Computed values

r2SCAN+rVV10 gives the reaction C2H4(g) → C2H4* (addition to dangling bonds; one C atom bonds to each site) at the two atoms of one dimer (bare Si and bare Si) on otherwise H-covered 3C-SiC(001)-2×1 (1.52 nm² cell) (remark: its electronic state is in doubt; one of the step's bonds has already formed) a zero-point correction to the adsorption energy before reaction of 0.03 eV.
r2SCAN+rVV10 gives the etch step (*O)SiF3 + H(g) → *O• + SiHF3(g) (H• breaking the last Si-O back bond, from the Si side; once the site has reacted with 2 HF) on amorphous SiO2 with 4.1 F/nm² (site with one Si atom initially bonded to three F (1.56, 1.57, 1.57 Å) and one O (1.60 Å), 1.45 nm² surface cell) (remark: one patch of a glass that a learned potential made; one site of one small amorphous model; the surface is metastable, as it has a lower form) a zero-point correction to the adsorption energy before reaction of 0.03 eV.
r2SCAN+rVV10 gives the ligand transfer F* + Al(CH3)3 → CH3* + AlF(CH3)2, which hands CH3 to a top Al atom (originally bonded to 6 F; already with 1 CH3 in place of as many F) on 6-coordinate surface site on α-AlF3(01-12) (in-plane supercell area: 1.92 nm2) a zero-point correction to the adsorption energy before reaction of 0.08 eV.
r2SCAN+rVV10 predicts that the etch step (*Si)(*SiH)2SiF + H2O2(g) → (*Si)(*SiH)SiF(OH) + *SiH(OH) (H2O2 breaking the Si-Si chain bond) on Si(110) with a single hydrogen atom chemisorbed on each first-layer silicon atom (lateral cell size: 1.25 nm²) has a zero-point correction to the adsorption energy before reaction of 0.05 eV and a zero-point correction to the reaction energy (from the separated reactants to the product) of 0.08 eV.
r2SCAN+rVV10 gives the reaction O-Hf(C5H5)(NMe2)2* + H2O → O-Hf(C5H5)(NMe2)(OH)* + HNMe2 (co-reactant's ligand exchange; following O-H* + HfCp(NMe2)3 → O-Hf(C5H5)(NMe2)2* + HNMe2; the grafted Hf is bonded to two O and one OH of the surface) on m-ZrO2(001) surface hydroxylated with 7.5 bridge-bonded OH per nm² (1.07 nm² simulation cell) a zero-point correction to the adsorption energy before reaction of 0.11 eV and a zero-point correction to the reaction energy (from the separated reactants to the separated products) of 0.03 eV.
r2SCAN+rVV10 gives the reaction WF6 → WF5* + F* (dissociative adsorption) on bare Al(111) (1.10 nm² cell) a zero-point correction to the adsorption energy before reaction of -0.05 eV and a zero-point correction to the reaction energy (from the separated reactants to the product) of -0.02 eV.
r2SCAN+rVV10 gives the reaction O-H* + Fe(iPr-amd)2 → O-Fe(iPr-amd)* + HiPr-amd (first ligand exchange; iPr-amd = N,N'-diisopropylacetamidinato) on hydroxylated monoclinic HfO2(-111) with 2.3×10¹⁴ cm⁻² terminal and 2.3×10¹⁴ cm⁻² bridging OH groups (1.31 nm² simulation cell) a zero-point correction to the adsorption energy before reaction of -0.01 eV and a zero-point correction to the reaction energy (from the separated reactants to the separated products) of 0.05 eV.
r2SCAN+rVV10 gives the reaction Ti(NMe2)4 → Ti(NMe2)3* + NMe2* (dissociative adsorption) on adsorbate-free Ni(111) (0.83 nm² simulation cell) a zero-point correction to the adsorption energy before reaction of 0.00 eV and a zero-point correction to the reaction energy (from the separated reactants to the product) of 0.01 eV.
r2SCAN+rVV10 gives the reaction O-Zr(NEtMe)3* + H2O → O-Zr(NEtMe)2(OH)* + HNEtMe (co-reactant's ligand exchange; following O-H* + Zr(NEtMe)4 → O-Zr(NEtMe)3* + HNEtMe; the grafted Zr is bonded to one O and one OH of the surface) on amorphous Ta2O5 surface bearing 4.7 OH groups per nm² (1.27 nm² simulation cell) (remark: one patch of a glass that a learned potential made) a zero-point correction to the adsorption energy before reaction of 0.07 eV.
r2SCAN+rVV10 gives the etch step (*Ge)(*Si)GeCl2 + H(g) → (*Si)GeHCl2 + *Ge• (H• breaking the Ge-Ge back bond; once the site has reacted with 1 Cl2) on Si0.5Ge0.5(100)-(2×1), with one Cl on each dimer atom (at a site with one Ge that starts bonded to Cl at 2.18, Cl at 2.27, Si at 2.44 and Ge at 2.52 Å, whose 2.52 Å bond breaks, 1.22 nm² cell) (remark: includes the strain of a crowded layer; one random arrangement of the alloy) a zero-point correction to the adsorption energy before reaction of 0.02 eV.
r2SCAN+rVV10 predicts that the reaction AlCl3(g) → AlCl2* + Cl* (dissociative adsorption; the two halves go to the two atoms of one dimer) at whichever two nearby dimer atoms give the lowest path (bare Ge and bare Ge) on 2×1-reconstructed clean Ge(001) (2.56 nm² simulation cell) has a zero-point correction to the adsorption energy before reaction of 0.03 eV and a zero-point correction to the reaction energy (from the separated reactants to the product) of 0.02 eV.
r2SCAN+rVV10 gives the reaction O-AlCl2* + H2O → O-AlCl(OH)* + HCl (co-reactant's ligand exchange; following O-H* + AlCl3 → O-AlCl2* + HCl; the grafted Al is bonded to one O and one OH of the surface) on hydroxylated hexagonal La2O3(0001) at a coverage of 10.0 OH per nm² (1.20 nm² simulation cell) a zero-point correction to the adsorption energy before reaction of 0.08 eV.